Computed values

| Compound | Symmetry | Functional | Result |
|---|---|---|---|
| C16H15N3 | P-1 | r²SCAN+rVV10 | nearest neighbours (C–H) 1.08 Å; nearest neighbours (C–N) 1.32 Å; nearest neighbours (N–N) 1.35 Å; nearest neighbours (C–C) 1.39 Å |
| orthorhombic Ag5S | Cmmm | r2SCAN meta-GGA | nearest neighbours (Ag–Ag) 2.87 Å; nearest neighbours (Ag–S) 2.88 Å |
| Y2ZnTe4 | Pnma | r²SCAN+rVV10 | nearest neighbours (Zn–Te) 2.61 Å; nearest neighbours (Y–Te) 3.05 Å |
| tetragonal Li6CuCl8 | I4/mmm | r2SCAN meta-GGA | nearest neighbours (Cu–Cl) 2.29 Å; nearest neighbours (Li–Cl) 2.50 Å |
| orthorhombic La4Ge2N | Cmce | r2SCAN meta-GGA | nearest neighbours (La–N) 2.49 Å; nearest neighbours (La–Ge) 3.06 Å |
| rhombohedral Ag3Sc3HfSe8 | R-3m | r2SCAN meta-GGA | nearest neighbours (Hf–Se) 2.69 Å; nearest neighbours (Sc–Se) 2.72 Å; nearest neighbours (Ag–Se) 2.88 Å |
| tetragonal Rb2BaOs2O7 | I4/mmm | r2SCAN meta-GGA | nearest neighbours (Os–O) 1.86 Å; nearest neighbours (Ba–O) 2.79 Å; nearest neighbours (Rb–O) 2.81 Å |
| monoclinic Cu2FeO4 | Pm | r²SCAN+U | nearest neighbours (Cu–O) 1.90 Å; nearest neighbours (Fe–O) 1.98 Å |
| triclinic C12H12CdCl2N2O2 | P-1 | r²SCAN+rVV10 | nearest neighbours (H–C) 1.08 Å; nearest neighbours (N–C) 1.29 Å; nearest neighbours (C–O) 1.35 Å; nearest neighbours (C–C) 1.38 Å; nearest neighbours (N–Cd) 2.45 Å; nearest neighbours (Cd–Cl) 2.60 Å |
| rhombohedral LuHI | R-3m | r²SCAN+rVV10 | nearest neighbours (Lu–H) 2.11 Å; nearest neighbours (Lu–I) 3.02 Å |
| tetragonal Ca2Pd3ZnAs4 | P-4m2 | r2SCAN meta-GGA | nearest neighbours (Pd–As) 2.46 Å; nearest neighbours (Zn–As) 2.59 Å; nearest neighbours (Ca–As) 3.23 Å |
| rhombohedral Sc8CP3Te4 | R-3m | r2SCAN meta-GGA | nearest neighbours (Sc–C) 2.42 Å; nearest neighbours (Sc–P) 2.60 Å; nearest neighbours (Sc–Te) 2.93 Å |
| tetragonal LaCuPF | P4/nmm | r2SCAN meta-GGA | nearest neighbours (Cu–P) 2.41 Å; nearest neighbours (La–F) 2.56 Å |
| TlVTeO6 | P312 | r2SCAN meta-GGA | nearest neighbours (V–O) 1.88 Å; nearest neighbours (Te–O) 1.93 Å; nearest neighbours (Tl–O) 2.83 Å |
| orthorhombic KNa2Sn2Cl7 | Imm2 | r²SCAN+rVV10 | nearest neighbours (Sn–Cl) 2.57 Å; nearest neighbours (Na–Cl) 2.78 Å; nearest neighbours (K–Cl) 3.28 Å |
| tetragonal Ta2AuZn | P4mm | r2SCAN meta-GGA | nearest neighbours (Au–Zn) 2.78 Å; nearest neighbours (Ta–Ta) 2.83 Å |
| tetragonal La2Pd4As3P | P-4m2 | r2SCAN meta-GGA | nearest neighbours (Pd–As) 2.47 Å; nearest neighbours (Pd–P) 2.47 Å; nearest neighbours (La–As) 3.27 Å |
| hexagonal Sc8CoIn3 | P63mc | r2SCAN meta-GGA | nearest neighbours (Sc–Co) 2.53 Å; nearest neighbours (Sc–In) 2.90 Å |
| monoclinic NiPdAs6 | C2/m | r2SCAN meta-GGA | nearest neighbours (Ni–As) 2.40 Å; nearest neighbours (Pd–As) 2.49 Å |
| Ca3SiO | Pnma | r2SCAN meta-GGA | nearest neighbours (Ca–O) 2.36 Å; nearest neighbours (Ca–Si) 3.10 Å |
| type-II clathrate Ge | - | r2SCAN meta-GGA | nearest neighbours (Ge–Ge) 2.43 Å |
| trigonal Sc3Co8Sn | P3m1 | r2SCAN meta-GGA | nearest neighbours (Co–Co) 2.40 Å; nearest neighbours (Sc–Co) 2.81 Å; nearest neighbours (Co–Sn) 2.85 Å |
| RbCrV2O7 | P2/c | r²SCAN+U | nearest neighbours (V–O) 1.60 Å; nearest neighbours (Cr–O) 1.95 Å; nearest neighbours (Rb–O) 2.91 Å |
| hexagonal Sc3Pd2Ag3 | P-62m | r2SCAN meta-GGA | nearest neighbours (Sc–Pd) 2.74 Å; nearest neighbours (Ag–Ag) 2.86 Å |
| Mn3TeS8 | R-3m | r²SCAN+rVV10 | nearest neighbours (Mn–S) 2.36 Å; nearest neighbours (Te–S) 2.56 Å |
| tetragonal RbCeTa2O7 | P4/mmm | r²SCAN+U | nearest neighbours (Ta–O) 1.78 Å; nearest neighbours (Ce–O) 2.67 Å; nearest neighbours (Rb–O) 3.15 Å |
| monoclinic Ag2PbIrCl8 | P2/m | r²SCAN+rVV10 | nearest neighbours (Ir–Cl) 2.32 Å; nearest neighbours (Ag–Cl) 2.62 Å; nearest neighbours (Pb–Cl) 2.87 Å |
| tetragonal Sr2CuIO6 | I4/m | r2SCAN meta-GGA | nearest neighbours (I–O) 1.93 Å; nearest neighbours (Cu–O) 2.08 Å; nearest neighbours (Sr–O) 2.63 Å |
| tetragonal AgMg2GeTe4 | I-42m | r²SCAN+rVV10 | nearest neighbours (Ge–Te) 2.75 Å; nearest neighbours (Ag–Te) 2.78 Å; nearest neighbours (Mg–Te) 2.78 Å |
| monoclinic Cs2RbTiCl6 | C2/m | r²SCAN+U+rVV10 | nearest neighbours (Ti–Cl) 2.42 Å; nearest neighbours (Rb–Cl) 3.08 Å; nearest neighbours (Cs–Cl) 3.53 Å |
| orthorhombic Zr3RhN | Cmcm | r2SCAN meta-GGA | nearest neighbours (Zr–N) 2.28 Å; nearest neighbours (Zr–Rh) 2.73 Å |
| tetragonal Rh2PdSb | I4/mmm | r2SCAN meta-GGA | nearest neighbours (Rh–Pd) 2.74 Å; nearest neighbours (Rh–Sb) 2.74 Å |